Calculated properties

At the PBEsol level, a Ni2Pt2MoTi(010) slab in Cm (5.5-Å-thick slab) shows an electron work function of 4.49 eV.
According to PBE, a (001) thin film of NiCoFe (~12 Å thick, indexed on the ordered crystal's axes, outermost Fe replaced by Mo) has an electron work function of 4.90 eV.